First-principles data

DD-RSH-CAM predicts that the Al interstitial (Alᵢ) in hexagonal molybdenum disilicide (remark: a further charge may be stable; a lower state may be missing; this method missed its lab check) has a q_min (lowest stable charge state) of 0.00 e.
HSE06 predicts that a substitutional Nb dopant (NbGe) in diamond-cubic germanium in Fd3̄m (remark: a charge may not be stable; a further charge may be stable; this method missed its lab check) has a q_min (lowest stable charge state) of -2 e.
HSE06 predicts that N incorporated on the O sublattice (NO) in monoclinic zirconia (Wyckoff 4e, neighbour shell 3 × Zr + 1 × O, d_avg = 2.21 Å) (remark: a further charge may be stable; not checked against measurements) has a q_min (lowest stable charge state) of -1 e.
HSE06 predicts that Mo incorporated on the Al sublattice (MoAl) in cubic aluminum antimonide in F4̄3m (remark: a charge may not be stable) has a q_min (lowest stable charge state) of -2 e.
DD-RSH-CAM predicts that Fe incorporated on the Ga sublattice (FeGa) in α-gallium oxide in R3̄c (remark: a further charge may be stable; this method missed its lab check) has a q_min (lowest stable charge state) of -1 e.
HSE06 gives Cr incorporated on the Sc sublattice (CrSc) in monoclinic Al₇ScN₈ in Cm (ordered alloy) (remark: a charge may not be stable; this method missed its lab check) a q_min (lowest stable charge state) of -2 e.
r²SCAN with HSE06 band edges predicts that Br incorporated on the O sublattice (BrO) in alpha-alumina (remark: a further charge may be stable; this method missed its lab check) has a q_min (lowest stable charge state) of 0.00 e.
DD-RSH-CAM gives Y on Al's site in zinc-blende AlP in F-43m a q_min (lowest stable charge state) of 0.00 e.